DFT results

rhombohedral perovskite LaCuO3, (0001) biaxial strain, ε = -1% / v2-sregTM / mean density of states in a window of roughly ±0.2 eV centred on E_F: 0.252 states/eV per atom
LaTiP2 in #166 / PBEsol+SOC / mean density of states in a window of roughly ±0.2 eV centred on E_F: 0.572 states/eV per atom
KPrS2 in #166, (0001) biaxial strain, ε = -1.6% / vdW-DF2 (remark: doubtful: the cells may be in different spin or electronic states, so their differences needn't come from the stated change) / mean density of states in a window of roughly ±0.2 eV centred on E_F: 1.585 states/eV per atom / mean Fermi speed: 0.542 10⁵ m/s
Pb2ZnSnTe4 in #123, under 1.5 GPa / LAK / mean density of states in a window of roughly ±0.2 eV centred on E_F: 0.138 states/eV per atom